Relaxed structures from a DFT study of these cases:
- a regular Si-Si bond with added N near the interface of SiO2 on Si(001)
- a regular Si-Si bond near the interface of SiO2 on Si(001)

They can include metastable forms and reference structures, such as a clean host or a free molecule. Learned potentials proposed many of the starting structures, and made any amorphous part.

A periodic cell (H6NO86Si166, charge -1), relaxed in r2SCAN:
259
Lattice="12.1738 0 0 0 12.1738 0 -0.3008 0.1299 29.8115" pbc="T T T"
Si 9.337 11.282 0.14
O 3.821 1.428 0.203
O 5.836 6.058 0.168
Si 2.571 8.991 0.442
O 10.389 10.088 0.416
Si 2.271 0.959 0.536
Si 11.83 7.702 0.483
Si 7.1 10.563 0.636
Si 5.308 1.964 0.675
Si 4.38 5.536 0.716
Si 11.84 3.908 0.763
Si 7.351 6.455 0.774
Si 9.492 3.301 0.983
O 9.883 0.246 1.14
Si 2.339 11.015 1.694
Si 10.902 9.394 1.83
Si 6.112 0.101 1.914
Si 12.031 5.909 1.934
Si 3.492 7.348 1.897
Si 7.173 8.542 1.891
Si 1.08 2.436 1.956
Si 4.794 3.716 2.122
Si 8.292 4.895 2.201
Si 9.642 1.397 2.282
Si 0.487 10.405 3.129
Si 4.179 11.575 3.159
Si 2.884 3.114 3.336
Si 1.692 6.647 3.264
Si 5.329 7.993 3.269
Si 9.026 9.056 3.275
Si 10.202 5.55 3.392
Si 7.777 0.671 3.47
Si 11.572 1.777 3.484
Si 6.57 4.198 3.555
Si 1.086 8.554 4.547
Si 3.519 1.204 4.593
Si 4.735 9.792 4.638
Si 10.863 3.685 4.705
Si 2.325 4.915 4.72
Si 5.959 6.16 4.688
Si 8.429 10.916 4.65
Si 12.107 12.081 4.723
Si 9.626 7.342 4.758
Si 7.151 2.403 4.884
Si 1.751 0.58 6.034
Si 11.489 7.971 6.027
Si 2.902 9.149 5.974
Si 6.582 10.344 6.016
Si 10.235 11.534 6.042
Si 5.28 1.783 6.092
Si 9.046 3.056 6.093
Si 0.499 4.295 6.066
Si 4.156 5.521 6.058
Si 7.784 6.723 6.073
Si 9.653 1.208 7.402
Si 1.12 2.436 7.379
Si 4.741 3.664 7.402
Si 8.41 4.889 7.424
Si 12.076 6.132 7.399
Si 3.53 7.347 7.392
Si 7.181 8.541 7.423
Si 10.851 9.747 7.432
Si 2.333 10.944 7.4
Si 5.958 12.146 7.416
Si 7.805 0.618 8.743
Si 11.473 1.837 8.755
Si 2.928 3.059 8.759
Si 6.576 4.258 8.766
Si 10.249 5.509 8.759
Si 1.722 6.718 8.764
Si 5.36 7.921 8.777
Si 9.017 9.131 8.785
Si 0.505 10.377 8.773
Si 4.146 11.535 8.777
Si 3.543 1.224 10.104
Si 7.213 2.442 10.119
Si 10.877 3.677 10.114
Si 2.345 4.885 10.123
Si 5.963 6.077 10.142
Si 9.615 7.291 10.148
Si 1.097 8.536 10.112
Si 4.759 9.735 10.143
Si 8.415 10.981 10.116
Si -0.094 12.211 10.132
Si 1.729 0.642 11.495
Si 5.375 1.826 11.454
Si 9.042 3.089 11.473
Si 0.544 4.261 11.485
Si 4.146 5.478 11.529
Si 7.791 6.664 11.518
Si 11.455 7.912 11.473
Si 2.923 9.115 11.466
Si 6.59 10.375 11.476
Si 10.24 11.607 11.47
Si 9.664 1.283 12.828
Si -0.052 6.089 12.822
Si 7.169 8.53 12.806
Si 10.812 9.751 12.787
Si 2.313 10.945 12.787
Si 5.978 12.204 12.837
Si 1.172 2.466 12.901
Si 4.791 3.62 12.854
Si 8.426 4.85 12.927
Si 3.513 7.327 12.872
Si 8.972 9.177 14.139
Si 0.481 10.31 14.109
Si 4.125 11.535 14.146
Si 7.814 0.729 14.164
Si 11.483 1.883 14.218
Si 10.337 5.501 14.194
Si 5.356 7.959 14.185
Si 3.04 2.994 14.294
Si 6.559 4.211 14.289
Si 1.719 6.679 14.265
Si 8.356 11.053 15.446
Si -0.115 12.14 15.44
Si 5.962 6.145 15.514
Si 9.703 7.383 15.459
Si 3.583 1.087 15.641
Si 10.919 3.7 15.632
Si 2.503 4.875 15.608
Si 1.035 8.53 15.576
Si 4.757 9.766 15.567
Si 7.138 2.374 15.748
Si 7.93 6.563 16.677
Si 10.263 11.422 16.741
Si 1.769 0.093 16.82
Si 2.814 9.339 16.839
Si 6.429 10.914 16.784
Si 8.889 3.527 16.871
Si 0.682 4.311 16.923
Si 11.238 8.446 16.906
Si 5.534 1.036 17.011
Si 4.29 5.561 17.045
O 8.283 5.032 17.146
O 10.714 9.94 17.278
O 2.307 10.809 17.342
O 0.408 5.778 17.581
H 4.778 4.336 17.749
H 10.015 0.13 17.912
O 7.825 7.589 17.945
O 1.274 0.764 18.219
O 1.049 3.351 18.196
O 3.046 8.411 18.186
O 6.884 10.143 18.175
O 9.27 3.052 18.393
O 11.345 7.826 18.416
Si 4.126 7.294 18.685
Si 11.721 6.32 18.834
Si 7.016 8.666 18.831
O 10.387 5.432 18.955
O 5.517 8.081 18.983
Si 1.602 2.098 19.052
Si 4.626 1.351 19.218
O 3.214 2.197 19.245
Si 9.677 4.114 19.558
O 4.344 12.031 19.829
O 5.65 2.14 20.2
O 0.433 6.279 20.163
O 3.697 6.726 20.172
O 7.829 8.829 20.212
O 8.364 4.605 20.328
O 0.809 1.99 20.456
O 10.754 3.4 20.491
H 2.147 11.062 20.648
O 6.049 5.729 20.749
O 8.044 1.502 21.082
H 2.404 8.001 21.078
O 8.727 11.169 21.134
Si 3.488 11.424 21.095
O 10.626 0.874 21.168
Si 11.561 2.208 21.193
Si 7.277 4.946 21.448
Si 4.716 6.371 21.41
Si 6.591 2.058 21.515
Si 8.139 9.714 21.534
Si 0.557 6.932 21.635
Si 9.136 0.458 21.668
O 1.663 8.107 21.683
O 4.226 10.122 21.711
O 11.307 7.569 22.035
O 6.755 3.557 22.103
O 3.407 0.398 22.236
O 5.093 7.722 22.201
O 6.747 9.843 22.332
O 4.055 5.268 22.381
O 9.231 9.035 22.483
O 0.904 5.696 22.618
O 7.85 5.909 22.608
Si 5.262 9.278 22.612
O 5.922 1.105 22.651
O 11.835 2.696 22.707
O 10.024 4.613 23.115
Si 4.404 1.169 23.245
O 3.974 2.719 23.227
Si 10.406 8.215 23.2
O 9.051 0.555 23.283
Si 3.935 4.265 23.651
Si 11.04 3.57 23.818
Si 8.959 5.654 23.764
O 9.724 7.04 24.093
O 11.343 9.142 24.146
Si 1.142 5.349 24.172
O 5.013 9.446 24.207
O 2.501 4.513 24.342
O 11.362 0.309 24.411
Si 9.903 0.985 24.585
O 4.327 0.471 24.71
O 10.134 2.58 24.711
O -0.066 4.401 24.704
O 5.09 4.553 24.749
O 1.774 12.054 24.929
O 8.262 4.991 25.045
O 1.236 6.728 24.991
O 4.861 7.093 25.189
Si 5.5 8.551 25.48
O 7.123 8.575 25.609
Si 0.286 12.211 25.554
Si 3.145 0.137 25.771
Si 11.239 9.423 25.753
O 9.172 0.496 25.914
Si 5.039 5.667 25.932
O 9.647 9.529 25.984
O -0.17 10.789 26.213
O 0.367 1.355 26.531
Si 1.183 7.422 26.451
O 2.336 8.554 26.541
Si 7.91 5.183 26.621
O -0.24 8.191 26.55
Si 8.166 9.34 26.608
O 2.959 1.431 26.734
O 6.417 5.817 26.744
O 3.336 11.042 26.745
O 7.533 10.827 26.82
O 3.79 5.296 26.88
O 4.892 9.046 26.898
O 9.107 6.152 27.13
Si 8.311 12.2 27.184
O 7.674 3.726 27.287
Si 3.393 9.52 27.289
Si 1.596 1.964 27.444
O 1.423 6.232 27.542
O 7.286 1.181 27.639
O 1.781 3.584 27.574
Si 2.504 5.036 27.826
O 8.375 8.547 27.988
Si 7.322 2.617 28.403
O 9.302 11.886 28.42
Si 9.123 7.145 28.46
O 1.29 1.25 28.868
O 10.651 7.539 28.949
O 3.135 9.43 28.884
O 5.89 2.67 29.204
H -0.245 4.222 29.151
H 6.027 10.519 29.188
O 3.05 5.145 29.347
O 8.532 2.721 29.457
N 8.309 6.327 29.595
O 0.808 8.49 29.808

A periodic cell (H6NO86Si166, charge -1), relaxed in r2SCAN:
259
Lattice="12.1738 0 0 0 12.1738 0 -0.3008 0.1299 29.8115" pbc="T T T"
O 3.836 1.445 0.198
O 5.991 5.938 0.231
Si 9.436 4.383 0.321
Si 9.286 11.676 0.297
Si 2.548 9.031 0.443
Si 2.268 1.013 0.53
Si 11.73 7.924 0.499
Si 11.899 4.196 0.64
Si 5.334 1.945 0.701
Si 4.472 5.513 0.717
Si 7.171 10.59 0.695
O 9.229 1.039 0.822
Si 7.454 6.261 1.028
O 10.524 10.985 1.067
Si 2.34 11.05 1.714
Si 3.529 7.352 1.847
Si 0.992 2.524 1.868
Si 7.275 8.497 1.852
Si 10.912 9.637 1.929
Si 6.101 0.082 1.963
Si 12.011 6.097 1.972
Si 4.766 3.688 2.137
Si 9.32 1.81 2.308
Si 8.445 4.366 2.36
Si 5.386 7.981 3.217
Si 0.579 10.363 3.223
Si 4.173 11.568 3.18
Si 11.447 1.772 3.313
Si 2.825 3.092 3.309
Si 1.741 6.666 3.262
Si 9.059 9.036 3.297
Si 10.238 5.46 3.429
Si 7.747 0.631 3.54
Si 6.52 4.125 3.597
Si 3.492 1.201 4.593
Si 1.158 8.523 4.603
Si 4.77 9.765 4.618
Si 12.078 12.124 4.649
Si 10.916 3.615 4.713
Si 2.331 4.898 4.705
Si 5.991 6.151 4.657
Si 9.638 7.287 4.743
Si 8.435 10.877 4.672
Si 7.112 2.347 4.956
Si 1.718 0.579 6.011
Si 4.178 5.5 6.031
Si 11.507 7.929 6.015
Si 2.962 9.126 6
Si 6.588 10.319 6.028
Si 10.254 11.527 6.024
Si 5.233 1.76 6.133
Si 9.053 3.034 6.085
Si 0.529 4.258 6.08
Si 7.798 6.705 6.072
Si 9.659 1.19 7.399
Si 1.142 2.415 7.398
Si 4.735 3.659 7.414
Si 8.424 4.867 7.419
Si 12.09 6.101 7.398
Si 3.563 7.313 7.397
Si 7.189 8.517 7.429
Si 10.87 9.727 7.406
Si 2.34 10.941 7.378
Si 5.951 12.119 7.428
Si 7.809 0.599 8.739
Si 11.48 1.819 8.754
Si 2.939 3.043 8.779
Si 6.587 4.24 8.762
Si 10.261 5.489 8.759
Si 1.74 6.693 8.759
Si 5.38 7.89 8.79
Si 9.036 9.117 8.772
Si 0.52 10.353 8.757
Si 4.141 11.515 8.783
Si 3.558 1.206 10.114
Si 7.223 2.424 10.117
Si 10.887 3.659 10.115
Si 2.352 4.869 10.135
Si 9.631 7.277 10.141
Si 1.114 8.517 10.103
Si 4.764 9.711 10.142
Si 8.427 10.963 10.109
Si -0.08 12.188 10.122
Si 5.981 6.052 10.151
Si 1.739 0.623 11.494
Si 5.389 1.809 11.459
Si 9.052 3.072 11.472
Si 0.551 4.245 11.491
Si 4.159 5.459 11.535
Si 7.81 6.648 11.518
Si 11.471 7.898 11.467
Si 2.933 9.094 11.469
Si 6.6 10.357 11.47
Si 10.253 11.591 11.464
Si 9.679 1.268 12.825
Si -0.041 6.077 12.822
Si 7.182 8.515 12.802
Si 10.826 9.736 12.784
Si 2.325 10.928 12.787
Si 5.994 12.186 12.835
Si 1.184 2.449 12.902
Si 4.803 3.603 12.859
Si 8.442 4.835 12.927
Si 3.526 7.309 12.877
Si 8.984 9.164 14.134
Si 0.492 10.297 14.11
Si 4.139 11.521 14.143
Si 7.829 0.714 14.161
Si 11.496 1.871 14.221
Si 10.351 5.489 14.195
Si 5.371 7.944 14.186
Si 3.05 2.979 14.298
Si 6.574 4.197 14.289
Si 1.729 6.664 14.268
Si 8.372 11.039 15.443
Si -0.102 12.129 15.443
Si 5.98 6.131 15.515
Si 9.713 7.371 15.457
Si 3.597 1.073 15.641
Si 10.94 3.693 15.633
Si 2.514 4.863 15.613
Si 1.045 8.516 15.576
Si 4.773 9.753 15.566
Si 7.156 2.36 15.745
Si 7.947 6.545 16.681
Si 10.276 11.409 16.742
Si 1.782 0.083 16.823
Si 2.825 9.331 16.831
Si 6.445 10.901 16.783
Si 8.91 3.511 16.865
Si 0.698 4.304 16.938
Si 11.245 8.432 16.903
Si 5.549 1.024 17.008
Si 4.306 5.552 17.044
O 8.306 5.015 17.154
O 10.726 9.927 17.28
O 2.32 10.798 17.341
O 0.441 5.765 17.617
H 4.79 4.333 17.76
H 10.025 0.115 17.914
O 7.841 7.568 17.953
O 1.294 0.749 18.228
O 1.061 3.335 18.208
O 3.06 8.408 18.181
O 6.911 10.132 18.174
O 9.3 3.025 18.384
O 11.339 7.809 18.413
Si 4.141 7.294 18.673
Si 7.036 8.654 18.829
Si 11.729 6.313 18.85
O 10.41 5.405 18.972
O 5.532 8.08 18.982
Si 1.615 2.083 19.062
Si 4.643 1.342 19.215
O 3.228 2.185 19.262
Si 9.689 4.085 19.555
O 4.361 12.021 19.826
O 5.676 2.125 20.196
O 0.415 6.309 20.198
O 3.703 6.738 20.162
O 7.849 8.818 20.214
O 8.355 4.577 20.293
O 0.814 1.975 20.464
O 10.742 3.37 20.515
H 2.141 11.082 20.634
O 6.051 5.736 20.743
O 8.068 1.503 21.121
H 2.425 7.976 21.074
O 8.738 11.161 21.143
Si 3.486 11.428 21.083
O 10.641 0.851 21.212
Si 11.57 2.189 21.211
Si 7.285 4.944 21.418
Si 4.716 6.38 21.4
Si 6.606 2.059 21.52
Si 8.135 9.711 21.533
Si 9.146 0.441 21.701
Si 0.56 6.959 21.667
O 1.715 8.085 21.717
O 4.199 10.117 21.708
O 6.759 3.566 22.097
O 11.345 7.661 22.08
O 3.412 0.408 22.221
O 5.093 7.723 22.208
O 6.729 9.857 22.302
O 4.036 5.269 22.35
O 9.2 9.033 22.518
O 7.896 5.919 22.552
Si 5.251 9.288 22.601
O 5.93 1.111 22.655
O 11.853 2.679 22.726
O 0.854 5.709 22.651
O 10.045 4.588 23.118
Si 4.408 1.172 23.234
O 3.984 2.725 23.227
Si 10.396 8.246 23.236
O 9.049 0.511 23.321
Si 3.931 4.276 23.628
Si 8.984 5.653 23.72
Si 11.048 3.541 23.836
O 9.745 7.027 24.094
Si 1.13 5.339 24.191
O 11.258 9.184 24.237
O 5.024 9.487 24.198
O 2.498 4.511 24.324
O 11.376 0.286 24.421
Si 9.913 0.947 24.614
O 4.324 0.462 24.692
O 10.129 2.549 24.723
O -0.067 4.377 24.732
O 5.097 4.606 24.703
O 1.77 12.017 24.948
O 8.251 5.011 24.989
O 1.236 6.707 25.026
O 4.837 7.148 25.157
Si 5.495 8.594 25.475
O 7.12 8.632 25.628
Si 0.288 12.198 25.578
Si 3.149 0.138 25.762
Si 5.025 5.718 25.884
Si 11.227 9.413 25.852
O 9.229 0.426 25.964
O 9.657 9.423 26.219
O -0.197 10.8 26.275
O 0.379 1.369 26.519
Si 7.824 5.139 26.537
Si 1.222 7.424 26.475
O 2.361 8.571 26.521
O -0.202 8.184 26.602
O 2.972 1.452 26.697
O 6.41 5.917 26.688
Si 8.127 9.296 26.727
O 3.796 5.313 26.833
O 3.355 11.065 26.759
O 4.901 9.07 26.904
O 7.388 3.66 27.044
O 7.594 10.809 26.984
O 9.042 6.002 27.211
Si 3.399 9.541 27.294
Si 8.433 12.167 27.294
Si 1.616 1.978 27.426
O 1.812 3.598 27.564
O 1.48 6.256 27.583
O 7.475 1.19 27.786
Si 2.551 5.04 27.828
O 8.181 8.364 28.059
Si 7.343 2.701 28.354
Si 9.085 7.066 28.478
O 9.427 11.837 28.527
O 1.32 1.25 28.84
O 3.115 9.446 28.88
O 10.55 7.623 28.967
H 0.045 4.58 29.124
O 8.613 3.31 29.151
H 6.138 10.57 29.22
O 5.981 2.648 29.264
O 3.174 5.124 29.316
N 8.461 6.104 29.712
O 0.754 8.586 29.804

A periodic cell (H6NO86Si166, charge -1), relaxed in r2SCAN:
259
Lattice="12.1738 0 0 0 12.1738 0 -0.3008 0.1299 29.8115" pbc="T T T"
O 0.994 8.343 0
Si 9.401 11.256 0.144
O 3.861 1.403 0.168
N 8.358 6.127 0.448
Si 2.472 8.974 0.434
O 10.359 9.978 0.401
Si 2.321 0.931 0.546
Si 4.225 5.599 0.604
Si 11.788 7.641 0.63
Si 7.11 10.725 0.636
Si 5.319 1.979 0.696
Si 12.059 3.883 0.703
Si 9.759 3.126 0.792
Si 6.784 6.601 1.042
O 10.045 0.149 1.169
Si 8.729 4.95 1.713
Si 2.347 11.011 1.691
Si 3.465 7.396 1.899
Si 7.069 8.753 1.907
Si 10.875 9.394 1.876
Si 6.144 0.196 1.973
Si 1.224 2.45 1.974
Si 4.82 3.837 1.982
Si 0.004 5.849 1.994
Si 9.757 1.355 2.252
Si 6.713 4.781 2.927
Si 0.49 10.434 3.128
Si 4.189 11.639 3.162
Si 3.002 3.198 3.333
Si 10.303 5.55 3.345
Si 1.756 6.689 3.32
Si 5.271 8.145 3.282
Si 8.982 9.117 3.274
Si 7.84 0.808 3.47
Si 11.656 1.829 3.47
Si 3.594 1.285 4.584
Si 7.208 2.747 4.603
Si 6.015 6.292 4.579
Si 1.102 8.603 4.559
Si 8.445 11.011 4.632
Si 10.902 3.707 4.699
Si 2.401 4.957 4.741
Si 9.644 7.363 4.694
Si 4.713 9.905 4.672
Si -0.022 12.129 4.716
Si 5.442 1.921 5.947
Si 1.808 0.643 6.013
Si 9.041 3.108 6.022
Si 0.545 4.339 6.046
Si 4.265 5.559 6.013
Si 7.813 6.769 6.031
Si 11.492 8.006 6
Si 2.909 9.212 5.994
Si 6.607 10.425 6.002
Si 10.264 11.594 6.027
Si 6.011 0.096 7.343
Si 9.67 1.282 7.362
Si 1.154 2.482 7.365
Si 4.809 3.701 7.355
Si 8.446 4.933 7.381
Si -0.067 6.175 7.374
Si 3.593 7.384 7.35
Si 7.221 8.599 7.383
Si 10.873 9.794 7.406
Si 2.359 11.012 7.402
Si 7.839 0.676 8.718
Si 11.495 1.885 8.726
Si 2.984 3.104 8.716
Si 6.62 4.306 8.738
Si 10.277 5.55 8.731
Si 1.771 6.757 8.721
Si 5.406 7.974 8.747
Si 4.202 11.619 8.727
Si 9.045 9.18 8.764
Si 0.526 10.427 8.756
Si -0.078 0.086 10.112
Si 3.575 1.276 10.082
Si 7.244 2.491 10.102
Si 10.904 3.72 10.092
Si 2.385 4.923 10.088
Si 5.999 6.123 10.115
Si 9.645 7.332 10.121
Si 1.137 8.574 10.077
Si 4.799 9.802 10.098
Si 8.439 11.033 10.092
Si 5.403 1.871 11.439
Si 11.49 7.945 11.443
Si 2.963 9.162 11.428
Si 1.756 0.682 11.469
Si 9.071 3.127 11.459
Si 0.58 4.299 11.455
Si 4.18 5.518 11.504
Si 7.824 6.702 11.498
Si 6.617 10.423 11.455
Si 10.261 11.652 11.454
Si 5.999 0.073 12.826
Si 9.682 1.321 12.821
Si 4.813 3.66 12.844
Si -0.025 6.12 12.8
Si 3.539 7.367 12.844
Si 7.192 8.57 12.779
Si 10.839 9.784 12.757
Si 2.34 10.98 12.759
Si 1.195 2.504 12.881
Si 8.452 4.885 12.914
Si 8.996 9.213 14.11
Si 0.508 10.335 14.08
Si 4.143 11.566 14.133
Si 7.832 0.765 14.164
Si 11.506 1.919 14.205
Si 10.367 5.526 14.181
Si 1.744 6.71 14.246
Si 5.38 7.991 14.162
Si 3.056 3.026 14.284
Si 6.584 4.238 14.28
Si 9.72 7.415 15.429
Si 8.373 11.077 15.434
Si -0.095 12.162 15.407
Si 5.98 6.175 15.494
Si 3.589 1.112 15.634
Si 10.936 3.725 15.637
Si 2.505 4.902 15.605
Si 1.056 8.557 15.559
Si 4.775 9.79 15.552
Si 7.154 2.404 15.759
Si 7.949 6.596 16.651
Si 10.286 11.451 16.715
Si 1.77 0.105 16.807
Si 2.834 9.357 16.831
Si 6.446 10.928 16.778
Si 8.905 3.563 16.89
Si 0.692 4.326 16.943
Si 11.249 8.474 16.88
Si 5.539 1.044 17.007
Si 4.308 5.578 17.023
O 8.312 5.076 17.147
O 10.741 9.972 17.258
O 2.329 10.829 17.336
O 0.41 5.779 17.628
H 4.798 4.352 17.724
H 10.046 0.166 17.884
O 7.844 7.627 17.915
O 1.23 0.759 18.202
O 1.06 3.351 18.209
O 3.068 8.424 18.18
O 6.887 10.161 18.18
O 9.266 3.106 18.427
O 11.332 7.849 18.39
Si 4.14 7.296 18.672
Si 7.023 8.676 18.817
Si 11.713 6.361 18.855
O 10.382 5.475 19.029
O 5.532 8.077 18.979
Si 1.573 2.075 19.056
Si 4.605 1.304 19.215
O 3.185 2.133 19.256
Si 9.682 4.144 19.61
O 4.358 11.976 19.835
O 5.605 2.12 20.201
O 0.422 6.385 20.186
O 3.723 6.71 20.159
O 7.821 8.802 20.212
O 8.39 4.612 20.431
O 0.775 1.966 20.463
O 10.761 3.412 20.531
H 2.181 10.917 20.598
O 6.064 5.7 20.813
O 10.573 0.856 21.125
O 7.97 1.409 21.069
H 2.452 7.899 21.137
Si 3.483 11.361 21.086
Si 11.526 2.175 21.202
O 8.754 11.097 21.159
Si 4.708 6.345 21.421
Si 6.536 1.997 21.517
Si 7.266 4.894 21.53
Si 8.132 9.657 21.548
Si 9.103 0.412 21.654
Si 0.571 6.911 21.7
O 1.79 7.961 21.835
O 4.231 10.124 21.817
O 6.733 3.483 22.126
O 3.304 0.378 22.174
O 5.073 7.691 22.226
O 11.394 7.654 22.16
O 4.019 5.234 22.37
O 6.747 9.803 22.352
O 9.187 8.928 22.504
O 5.828 1.054 22.64
O 0.781 5.575 22.595
Si 5.272 9.234 22.667
O 11.758 2.579 22.752
O 7.786 5.805 22.764
Si 4.299 1.123 23.205
O 3.875 2.677 23.201
O 9.943 4.475 23.218
O 9.014 0.535 23.265
Si 10.377 8.189 23.278
Si 3.878 4.222 23.63
Si 10.986 3.437 23.891
Si 8.95 5.579 23.868
O 9.753 6.953 24.123
Si 1.059 5.274 24.154
O 2.457 4.509 24.336
O 11.139 9.164 24.323
O 5.088 9.344 24.279
O 11.264 0.148 24.48
Si 9.82 0.856 24.62
O 4.197 0.39 24.65
O -0.1 4.29 24.734
O 5.044 4.458 24.732
O 10.107 2.44 24.817
O 1.102 6.697 24.909
O 1.653 11.89 24.977
O 4.837 6.975 25.234
O 8.365 5.033 25.253
Si 5.489 8.419 25.558
Si 0.183 12.076 25.633
Si 3.058 12.195 25.744
O 7.102 8.369 25.794
O 9.001 0.275 25.868
Si 4.977 5.533 25.949
Si 11.13 9.316 25.945
Si 1.137 7.335 26.399
O 9.589 9.234 26.39
O 11.869 10.705 26.373
O 2.313 8.44 26.49
O 0.286 1.24 26.577
O -0.265 8.086 26.645
O 2.883 1.31 26.713
O 3.325 10.927 26.696
Si 7.806 4.984 26.763
O 6.326 5.629 26.817
O 3.723 5.149 26.874
Si 8.071 9.072 26.903
O 4.845 8.923 26.955
O 7.512 10.589 27.071
O 7.551 3.452 27.179
Si 8.289 12.002 27.24
Si 3.338 9.42 27.275
Si 1.54 1.852 27.45
O 1.332 6.099 27.424
O 1.717 3.47 27.537
O 7.239 0.95 27.721
O 8.851 5.771 27.716
Si 2.404 4.931 27.777
O 8.095 8.211 28.285
Si 7.349 2.418 28.396
O 9.389 11.83 28.412
O 1.284 1.18 28.898
Si 8.882 6.902 28.904
O 3.012 9.371 28.854
H 0.024 4.308 29.132
O 5.979 2.6 29.25
H 6.005 10.663 29.213
O 8.681 2.595 29.294
O 2.854 5.158 29.308
O 10.42 7.315 29.257
O 5.29 6.392 29.718
